When the (11-20) surface of Co2NiAl4 in R3m (6.8 Å film) is calculated with DFT-HSE06 (remark: doubtful: it includes the strain energy of another functional's geometry), the surface energy γ is 1.6 J/m². When the (111) surface of Ti3Sb in Pm-3m (9.5 Å film) is calculated with DFT-r2SCAN, the theoretical E_gap is 0.0 eV. In the lab, bulk Ti3Sb (A15, Pm-3n) shows a band gap of 0 eV (a metal, no gap). We ran HLE17 on a neutral selenium vacancy (V_Se) (next to 2 Cd and 2 Zn) in orthorhombic ordered Cd0.75Zn0.25Se in Amm2 (32-atom cell) and found that its theoretical largest eigenvalue gap in the neighborhood of the Fermi level is 1.313 eV and its theoretical energy gap between occupied and unoccupied states is 1.313 eV. When a gallium-on-cadmium substitution (Ga_Cd) in cubic ordered Mg0.75Cd0.25S in P-43m (1 in 8) is calculated with PBEsol+D3 (remark: doubtful: it includes the strain energy of another functional's geometry), the substitutional energy is 1.0 eV. When Cs2Al2P2S in C2/m is calculated with SevenNet-l3i5 (machine-learned potential), the lowest optical-branch frequency at the BZ center (negative for an imaginary mode) is 44.98 cm^-1. We ran DFT-PBEsol on the (110) surface of tetragonal Hf5MnFe4 in P4/mmm (8.8 Å film) and found that its net spin moment is 0.3 μB per atom. We ran r2SCAN+rVV10 on a neutral ruthenium-on-niobium antisite defect (Ru_Nb) in tetragonal NbMnRu2 in P4/mmm (32-atom cell) and found that its N(E) within ~0.4 eV of E_F is 0.614 states/eV per atom, its spin polarisation in the vicinity of the Fermi level is 52.32 %, its net magnetic moment of the simulation cell (spin only) is 34.48 μB and its maximum atom-resolved spin moment is 3.759 μB. We ran DFT-PBEsol on TiNb2C in P63/mmc and found that its theoretical E_gap is 0.0 eV. When a neutral aluminum-on-germanium antisite defect (Al_Ge) in hexagonal Ca3ZnAl3Ge2 in P-62m (27-atom cell) is calculated with HSE12s+SOC, the N(E) within ~0.4 eV of E_F is 0.251 states/eV per atom. We ran DFT-HSE06 on a neutral aluminum-on-zinc antisite defect (Al_Zn) in orthorhombic Y3Zn2Al3 in Cmcm (48-atom cell) and found that its N(E) within ~0.4 eV of E_F is 0.537 states/eV per atom. When HfNH in F-43m is calculated with PET-OMAD-S+D3(BJ) (machine-learned potential), the atomic volume is 10 Å³ per atom. When the (11-20) surface of trigonal ScAl2Si2 in P-3m1 (10.3 Å film) is calculated with DFT (LDA) (remark: doubtful: it includes the strain energy of another functional's geometry), the surface energy γ is 1.3 J/m². We ran r2SCAN+rVV10 on TaV2Mn3 in P4/mmm and found that its N(E) within ~0.4 eV of E_F is 0.372 states/eV per atom. When a slab cut parallel to the (100) plane of ThPd2Ge2 (about 8 Å thick, with Ga for the outermost Ge) is calculated with DFT-r2SCAN, the theoretical E_gap is 0.0 eV. When the (010) surface of orthorhombic MgCd2SSe2 in Immm (11.0 Å film) is calculated with DFT-HSE06, the ionisation energy is 5.7 eV. When orthorhombic Zr3SiN in Cmcm is calculated with DFT-r2SCAN, the N(E) within ~0.2 eV of E_F is 0.433 states/eV per atom.